{"compound": "Ga5Al3N7As", "space_group": "P3m1", "method": "mBEEF", "calculated band gap [eV]": 0.00}